Computed values

- single Cu adatom on a single pseudomorphic layer of Ru on Ta(110): transition-state theory on r²SCAN+rVV10 (remark: not checked against measurements; the slab's magnetism may be an artefact; the clean slab's structure differs between functionals; the added element's arrangement is assumed; the prefactor is assumed, and may be tenfold off) rate constant k_ex(25 °C) per path for exchange with a surface atom 770 s⁻¹, rate constant k_ex(100 °C) per path for exchange with a surface atom 95000 s⁻¹, rate constant k_ex(250 °C) per path for exchange with a surface atom 2.5e+07 s⁻¹, rate constant k_ex(400 °C) per path for exchange with a surface atom 5.7e+08 s⁻¹
- single Co adatom on the Ru(0001) surface alloy with 25 at.% Sb in the outermost layer: transition-state theory on RPBE with PBEsol's prefactor (remark: not checked against measurements; the added element's arrangement is assumed; the prefactor is assumed, and may be tenfold off) rate constant k_ex(25 °C) per path for exchange with a surface atom 7.9 s⁻¹, rate constant k_ex(100 °C) per path for exchange with a surface atom 1600 s⁻¹, rate constant k_ex(250 °C) per path for exchange with a surface atom 720000 s⁻¹, rate constant k_ex(400 °C) per path for exchange with a surface atom 2.1e+07 s⁻¹
- individual Pt atom on the (110) surface of Rh: transition-state theory on PBEsol (remark: the same calculation in r2SCAN+rVV10 missed its lab check on barriers; the prefactor is assumed, and may be tenfold off) rate constant k_ex(25 °C) per path for exchange with a surface atom 6.5e-05 s⁻¹, rate constant k_ex(100 °C) per path for exchange with a surface atom 0.13 s⁻¹, rate constant k_ex(250 °C) per path for exchange with a surface atom 710 s⁻¹, rate constant k_ex(400 °C) per path for exchange with a surface atom 85000 s⁻¹
- individual Zr atom on the (110) surface of Cu: transition-state theory on r²SCAN+rVV10 (remark: this method missed its lab check on barriers; the adatom is metastable, as it's lower once it enters or rearranges the surface; the prefactor is assumed, and may be tenfold off; only a scale, as the barrier is under 3 kT) rate constant k_ex(25 °C) per path for exchange with a surface atom 1.1e+11 s⁻¹, rate constant k_ex(100 °C) per path for exchange with a surface atom 1.9e+11 s⁻¹, rate constant k_ex(250 °C) per path for exchange with a surface atom 3.6e+11 s⁻¹, rate constant k_ex(400 °C) per path for exchange with a surface atom 5.1e+11 s⁻¹
- individual Fe atom on the (100) surface of Au: transition-state theory on RPBE with r²SCAN+rVV10's prefactor (remark: the same calculation in r2SCAN+rVV10 missed its lab check on barriers; the prefactor is assumed, and may be tenfold off; only a scale, as the barrier is under 3 kT) rate constant k_ex(250 °C) per path for exchange with a surface atom 4.1e+11 s⁻¹, rate constant k_ex(400 °C) per path for exchange with a surface atom 7.4e+11 s⁻¹
- single Co adatom on the Al(111) surface alloy with 25 at.% Ag in the outermost layer: transition-state theory on RPBE with r²SCAN+rVV10's prefactor (remark: not checked against measurements; the adatom is metastable, as it's lower once it enters or rearranges the surface; functionals disagree on its spin; the added element's arrangement is assumed; the prefactor is assumed, and may be tenfold off) rate constant k_ex(25 °C) per path for exchange with a surface atom 520000 s⁻¹, rate constant k_ex(100 °C) per path for exchange with a surface atom 1.2e+07 s⁻¹, rate constant k_ex(250 °C) per path for exchange with a surface atom 4.4e+08 s⁻¹, rate constant k_ex(400 °C) per path for exchange with a surface atom 3.3e+09 s⁻¹
- a single Ir adatom on Mg(0001): transition-state theory on RPBE (remark: the same calculation in r2SCAN+rVV10 missed its lab check on barriers; the adatom is metastable, as it's lower once it enters or rearranges the surface; the prefactor is assumed, and may be tenfold off) rate constant k_ex(25 °C) per path for exchange with a surface atom 6.3e+10 s⁻¹, rate constant k_ex(100 °C) per path for exchange with a surface atom 2e+11 s⁻¹
- individual Ru atom on the (211) surface of W: transition-state theory on RPBE with PBEsol's prefactor (remark: the same calculation in r2SCAN+rVV10 missed its lab check on barriers; the prefactor is assumed, and may be tenfold off) rate constant k_ex(25 °C) per path for exchange with a surface atom 5e-19 s⁻¹, rate constant k_ex(100 °C) per path for exchange with a surface atom 7.5e-13 s⁻¹, rate constant k_ex(250 °C) per path for exchange with a surface atom 8.2e-06 s⁻¹, rate constant k_ex(400 °C) per path for exchange with a surface atom 0.065 s⁻¹
- a single Ru adatom on Ir(110): transition-state theory on r²SCAN+rVV10 with PBEsol's prefactor (remark: this method missed its lab check on barriers; functionals disagree on its spin; the slab's magnetism may be an artefact; the prefactor is assumed, and may be tenfold off) rate constant k_ex(25 °C) per path for exchange with a surface atom 9.4e-08 s⁻¹, rate constant k_ex(100 °C) per path for exchange with a surface atom 0.00064 s⁻¹, rate constant k_ex(250 °C) per path for exchange with a surface atom 15 s⁻¹, rate constant k_ex(400 °C) per path for exchange with a surface atom 4000 s⁻¹